Crystal, Space group, Case, Method, Remark, E_vac − E_VBM [eV]
Mo2S3Te, -, "V substituting for Mo (next to 4 S and 2 Te) in a sheet, 1 in 12", HISS, doubtful, 6.60
magnesium orthosilicate (Mg2SiO4), #70, "(010) surface plane, film 11.6 angstroms in thickness", DFT (LDA), -, 7.60